Simulation summary

r2SCAN+rVV10 predicts that monoclinic FrCuCrTe₃ [P2₁/m] has a Drude plasma energy ħΩ_p of 1.98 eV, an rms Fermi velocity ⟨v_F²⟩^(1/2) of 4.26 ×10⁵ m/s, an electrical resistivity times electron MFP of 57.5 ×10⁻¹⁶ Ω m², a ħω_p,min of 0.24 eV, a Drude plasma energy (maximum over directions) of 2.93 eV and a resistivity scaling figure of merit ρλ for the best axis of 26.5 ×10⁻¹⁶ Ω m². r2SCAN predicts that tetragonal LaNi₄Ge₂ [I4/mcm] has a Drude plasma energy ħΩ_p of 3.34 eV, an rms Fermi velocity ⟨v_F²⟩^(1/2) of 3.44 ×10⁵ m/s, an electrical resistivity times electron MFP of 15.9 ×10⁻¹⁶ Ω m², a ħω_p,min of 2.98 eV, a Drude plasma energy (maximum over directions) of 3.96 eV and a resistivity scaling figure of merit ρλ for the best axis of 11.7 ×10⁻¹⁶ Ω m². r2SCAN gives monoclinic CaPd₃Bi₂ [C2/m] a Drude plasma energy ħΩ_p of 3.71 eV, an rms Fermi velocity ⟨v_F²⟩^(1/2) of 5.26 ×10⁵ m/s, an electrical resistivity times electron MFP of 20.2 ×10⁻¹⁶ Ω m², a ħω_p,min of 2.63 eV, a Drude plasma energy (maximum over directions) of 4.54 eV and a resistivity scaling figure of merit ρλ for the best axis of 13.5 ×10⁻¹⁶ Ω m². r2SCAN predicts that Hf6MoZn5 [Cmmm] has a Drude plasma energy ħΩ_p of 2.61 eV, an rms Fermi velocity ⟨v_F²⟩^(1/2) of 2.71 ×10⁵ m/s, an electrical resistivity times electron MFP of 20.6 ×10⁻¹⁶ Ω m², a ħω_p,min of 2.02 eV, a Drude plasma energy (maximum over directions) of 3.09 eV and a resistivity scaling figure of merit ρλ for the best axis of 15.3 ×10⁻¹⁶ Ω m². r2SCAN gives orthorhombic La₂AlSi₂ [Pbam] a Drude plasma energy ħΩ_p of 2.57 eV, an rms Fermi velocity ⟨v_F²⟩^(1/2) of 4.05 ×10⁵ m/s, an electrical resistivity times electron MFP of 31.6 ×10⁻¹⁶ Ω m², a ħω_p,min of 2.27 eV, a Drude plasma energy (maximum over directions) of 2.89 eV and a resistivity scaling figure of merit ρλ for the best axis of 23.2 ×10⁻¹⁶ Ω m². r2SCAN predicts that orthorhombic ScZr₂TiCo₂ [Ibam] has a Drude plasma energy ħΩ_p of 3.26 eV, an rms Fermi velocity ⟨v_F²⟩^(1/2) of 2.83 ×10⁵ m/s, an electrical resistivity times electron MFP of 14.0 ×10⁻¹⁶ Ω m², a ħω_p,min of 3.06 eV, a Drude plasma energy (maximum over directions) of 3.45 eV and a resistivity scaling figure of merit ρλ for the best axis of 12.5 ×10⁻¹⁶ Ω m². r2SCAN gives orthorhombic Ti₆C₄As [Cmcm] a Drude plasma energy ħΩ_p of 2.39 eV, an rms Fermi velocity ⟨v_F²⟩^(1/2) of 3.48 ×10⁵ m/s, an electrical resistivity times electron MFP of 31.2 ×10⁻¹⁶ Ω m², a ħω_p,min of 1.56 eV, a Drude plasma energy (maximum over directions) of 2.76 eV and a resistivity scaling figure of merit ρλ for the best axis of 22.1 ×10⁻¹⁶ Ω m². r2SCAN gives rhombohedral ordered Ba₀.₇₅Ca₀.₂₅Pd₂ [R3m] a Drude plasma energy ħΩ_p of 2.27 eV, an rms Fermi velocity ⟨v_F²⟩^(1/2) of 3.36 ×10⁵ m/s, an electrical resistivity times electron MFP of 40.9 ×10⁻¹⁶ Ω m², a ħω_p,min of 2.19 eV, a Drude plasma energy (maximum over directions) of 2.42 eV and a resistivity scaling figure of merit ρλ for the best axis of 32.5 ×10⁻¹⁶ Ω m². r2SCAN predicts that cubic Nb₆AuAl [Pm3̄] has a Drude plasma energy ħΩ_p of 3.22 eV, an rms Fermi velocity ⟨v_F²⟩^(1/2) of 2.25 ×10⁵ m/s, an electrical resistivity times electron MFP of 12.4 ×10⁻¹⁶ Ω m² and a transport spin polarisation of -12 %. r2SCAN predicts that Hf2Rh3In2 [R-3m] has a Drude plasma energy ħΩ_p of 3.54 eV, an rms Fermi velocity ⟨v_F²⟩^(1/2) of 5.69 ×10⁵ m/s, an electrical resistivity times electron MFP of 23.6 ×10⁻¹⁶ Ω m², a ħω_p,min of 3.31 eV, a Drude plasma energy (maximum over directions) of 3.94 eV and a resistivity scaling figure of merit ρλ for the best axis of 18.7 ×10⁻¹⁶ Ω m². r2SCAN gives monoclinic Ni₂Pt [C2/m] a Drude plasma energy ħΩ_p of 5.92 eV, an rms Fermi velocity ⟨v_F²⟩^(1/2) of 3.76 ×10⁵ m/s, an electrical resistivity times electron MFP of 7.11 ×10⁻¹⁶ Ω m², a ħω_p,min of 5.29 eV, a Drude plasma energy (maximum over directions) of 6.56 eV and a resistivity scaling figure of merit ρλ for the best axis of 5.84 ×10⁻¹⁶ Ω m². r2SCAN predicts that tetragonal Sr₂PtAg [P4/mmm] has a Drude plasma energy ħΩ_p of 4.98 eV, an rms Fermi velocity ⟨v_F²⟩^(1/2) of 7.01 ×10⁵ m/s, an electrical resistivity times electron MFP of 15.4 ×10⁻¹⁶ Ω m², a ħω_p,min of 4.95 eV, a Drude plasma energy (maximum over directions) of 4.99 eV and a resistivity scaling figure of merit ρλ for the best axis of 15.2 ×10⁻¹⁶ Ω m². r2SCAN gives Ba8In3 [Pm-3m] a Drude plasma energy ħΩ_p of 1.48 eV, an rms Fermi velocity ⟨v_F²⟩^(1/2) of 2.77 ×10⁵ m/s and an electrical resistivity times electron MFP of 68.1 ×10⁻¹⁶ Ω m². r2SCAN predicts that Sc6PdAs2S3 [C2/m] has a Drude plasma energy ħΩ_p of 2.61 eV, an rms Fermi velocity ⟨v_F²⟩^(1/2) of 3.30 ×10⁵ m/s, an electrical resistivity times electron MFP of 25.9 ×10⁻¹⁶ Ω m², a ħω_p,min of 1.95 eV, a Drude plasma energy (maximum over directions) of 3.21 eV and a resistivity scaling figure of merit ρλ for the best axis of 18.9 ×10⁻¹⁶ Ω m². r2SCAN gives tetragonal Pt₅PbSi [P4/mmm] a Drude plasma energy ħΩ_p of 2.91 eV, an rms Fermi velocity ⟨v_F²⟩^(1/2) of 5.77 ×10⁵ m/s, an electrical resistivity times electron MFP of 35.4 ×10⁻¹⁶ Ω m², a ħω_p,min of 2.71 eV, a Drude plasma energy (maximum over directions) of 3.28 eV and a resistivity scaling figure of merit ρλ for the best axis of 28.0 ×10⁻¹⁶ Ω m². r2SCAN gives hexagonal CaMg₁₄Zr [P6̄m2] a Drude plasma energy ħΩ_p of 3.41 eV, an rms Fermi velocity ⟨v_F²⟩^(1/2) of 4.45 ×10⁵ m/s, an electrical resistivity times electron MFP of 20.8 ×10⁻¹⁶ Ω m², a ħω_p,min of 3.06 eV, a Drude plasma energy (maximum over directions) of 3.57 eV and a resistivity scaling figure of merit ρλ for the best axis of 19.9 ×10⁻¹⁶ Ω m². r2SCAN predicts that hexagonal SrRh₆Sb₄ [P6̄m2] has a Drude plasma energy ħΩ_p of 3.07 eV, an rms Fermi velocity ⟨v_F²⟩^(1/2) of 3.65 ×10⁵ m/s, an electrical resistivity times electron MFP of 20.7 ×10⁻¹⁶ Ω m², a ħω_p,min of 3.01 eV, a Drude plasma energy (maximum over directions) of 3.17 eV and a resistivity scaling figure of merit ρλ for the best axis of 19.0 ×10⁻¹⁶ Ω m². r2SCAN predicts that orthorhombic PtAg₁₄Au [Amm2] has a Drude plasma energy ħΩ_p of 6.71 eV, an rms Fermi velocity ⟨v_F²⟩^(1/2) of 10.5 ×10⁵ m/s, an electrical resistivity times electron MFP of 12.2 ×10⁻¹⁶ Ω m², a ħω_p,min of 6.32 eV, a Drude plasma energy (maximum over directions) of 7.39 eV and a resistivity scaling figure of merit ρλ for the best axis of 10.7 ×10⁻¹⁶ Ω m². r2SCAN gives cubic Sc₆Ru₇Al₁₆ [Fm3̄m] a Drude plasma energy ħΩ_p of 2.53 eV, an rms Fermi velocity ⟨v_F²⟩^(1/2) of 2.45 ×10⁵ m/s and an electrical resistivity times electron MFP of 22.8 ×10⁻¹⁶ Ω m². r2SCAN predicts that orthorhombic Ca₈MgGa₂ [Immm] has a Drude plasma energy ħΩ_p of 2.12 eV, an rms Fermi velocity ⟨v_F²⟩^(1/2) of 3.53 ×10⁵ m/s, an electrical resistivity times electron MFP of 42.0 ×10⁻¹⁶ Ω m², a ħω_p,min of 1.64 eV, a Drude plasma energy (maximum over directions) of 2.35 eV and a resistivity scaling figure of merit ρλ for the best axis of 35.3 ×10⁻¹⁶ Ω m². r2SCAN gives monoclinic VMo₂ [C2/m] a Drude plasma energy ħΩ_p of 6.55 eV, an rms Fermi velocity ⟨v_F²⟩^(1/2) of 6.81 ×10⁵ m/s, an electrical resistivity times electron MFP of 8.22 ×10⁻¹⁶ Ω m², a ħω_p,min of 6.26 eV, a Drude plasma energy (maximum over directions) of 6.74 eV and a resistivity scaling figure of merit ρλ for the best axis of 7.76 ×10⁻¹⁶ Ω m². r2SCAN predicts that rhombohedral Sc₈P₃OS₄ [R3̄m] has a Drude plasma energy ħΩ_p of 3.74 eV, an rms Fermi velocity ⟨v_F²⟩^(1/2) of 4.85 ×10⁵ m/s, an electrical resistivity times electron MFP of 18.4 ×10⁻¹⁶ Ω m², a ħω_p,min of 3.27 eV, a Drude plasma energy (maximum over directions) of 3.96 eV and a resistivity scaling figure of merit ρλ for the best axis of 16.7 ×10⁻¹⁶ Ω m². r2SCAN gives NiPd2Zn4 [I4/mmm] a Drude plasma energy ħΩ_p of 6.58 eV, an rms Fermi velocity ⟨v_F²⟩^(1/2) of 8.09 ×10⁵ m/s, an electrical resistivity times electron MFP of 9.57 ×10⁻¹⁶ Ω m², a ħω_p,min of 6.21 eV, a Drude plasma energy (maximum over directions) of 7.27 eV and a resistivity scaling figure of merit ρλ for the best axis of 8.24 ×10⁻¹⁶ Ω m². r2SCAN gives tetragonal FeRhPt₂ [P4/mmm] a Drude plasma energy ħΩ_p of 5.76 eV, an rms Fermi velocity ⟨v_F²⟩^(1/2) of 5.33 ×10⁵ m/s, an electrical resistivity times electron MFP of 8.66 ×10⁻¹⁶ Ω m², a ħω_p,min of 5.60 eV, a Drude plasma energy (maximum over directions) of 5.84 eV and a resistivity scaling figure of merit ρλ for the best axis of 8.51 ×10⁻¹⁶ Ω m². r2SCAN gives tetragonal Pd₂CuAl [I4/mmm] a Drude plasma energy ħΩ_p of 7.12 eV, an rms Fermi velocity ⟨v_F²⟩^(1/2) of 10.8 ×10⁵ m/s, an electrical resistivity times electron MFP of 10.6 ×10⁻¹⁶ Ω m², a ħω_p,min of 6.08 eV, a Drude plasma energy (maximum over directions) of 8.84 eV and a resistivity scaling figure of merit ρλ for the best axis of 7.03 ×10⁻¹⁶ Ω m². r2SCAN+rVV10 gives hexagonal Sn₂TaS₂ [P6₃/mmc] a Drude plasma energy ħΩ_p of 4.41 eV, an rms Fermi velocity ⟨v_F²⟩^(1/2) of 7.07 ×10⁵ m/s, an electrical resistivity times electron MFP of 22.0 ×10⁻¹⁶ Ω m², a ħω_p,min of 0.76 eV, a Drude plasma energy (maximum over directions) of 5.37 eV and a resistivity scaling figure of merit ρλ for the best axis of 15.1 ×10⁻¹⁶ Ω m². r2SCAN gives orthorhombic Sr₄Ca₃Sn₃N₂ [Cmmm] a Drude plasma energy ħΩ_p of 1.20 eV, an rms Fermi velocity ⟨v_F²⟩^(1/2) of 4.75 ×10⁵ m/s, an electrical resistivity times electron MFP of 172 ×10⁻¹⁶ Ω m², a ħω_p,min of 0.45 eV, a Drude plasma energy (maximum over directions) of 1.61 eV and a resistivity scaling figure of merit ρλ for the best axis of 97.0 ×10⁻¹⁶ Ω m². r2SCAN+rVV10 gives monoclinic K₃AuI [P2₁/m] a Drude plasma energy ħΩ_p of 1.79 eV, an rms Fermi velocity ⟨v_F²⟩^(1/2) of 4.56 ×10⁵ m/s, an electrical resistivity times electron MFP of 73.2 ×10⁻¹⁶ Ω m², a ħω_p,min of 0.81 eV, a Drude plasma energy (maximum over directions) of 2.30 eV and a resistivity scaling figure of merit ρλ for the best axis of 45.4 ×10⁻¹⁶ Ω m². r2SCAN gives orthorhombic YGeSb [Cmcm] a Drude plasma energy ħΩ_p of 5.12 eV, an rms Fermi velocity ⟨v_F²⟩^(1/2) of 9.79 ×10⁵ m/s, an electrical resistivity times electron MFP of 20.3 ×10⁻¹⁶ Ω m², a ħω_p,min of 2.11 eV, a Drude plasma energy (maximum over directions) of 6.50 eV and a resistivity scaling figure of merit ρλ for the best axis of 14.1 ×10⁻¹⁶ Ω m². r2SCAN gives monoclinic Ca₂Mn₂Si₂C [C2/m] a Drude plasma energy ħΩ_p of 1.11 eV, an rms Fermi velocity ⟨v_F²⟩^(1/2) of 2.15 ×10⁵ m/s, an electrical resistivity times electron MFP of 92.1 ×10⁻¹⁶ Ω m², a ħω_p,min of 0.99 eV, a Drude plasma energy (maximum over directions) of 1.22 eV and a resistivity scaling figure of merit ρλ for the best axis of 79.1 ×10⁻¹⁶ Ω m². r2SCAN gives ScNbFe2 [P4/mmm] a Drude plasma energy ħΩ_p of 3.61 eV, an rms Fermi velocity ⟨v_F²⟩^(1/2) of 4.89 ×10⁵ m/s, an electrical resistivity times electron MFP of 19.1 ×10⁻¹⁶ Ω m², a ħω_p,min of 2.68 eV, a Drude plasma energy (maximum over directions) of 4.00 eV and a resistivity scaling figure of merit ρλ for the best axis of 15.8 ×10⁻¹⁶ Ω m². r2SCAN gives tetragonal Y₂PdAu₃Ga₄ [P4̄m2] a Drude plasma energy ħΩ_p of 5.21 eV, an rms Fermi velocity ⟨v_F²⟩^(1/2) of 6.65 ×10⁵ m/s, an electrical resistivity times electron MFP of 12.4 ×10⁻¹⁶ Ω m², a ħω_p,min of 4.48 eV, a Drude plasma energy (maximum over directions) of 5.54 eV and a resistivity scaling figure of merit ρλ for the best axis of 10.8 ×10⁻¹⁶ Ω m².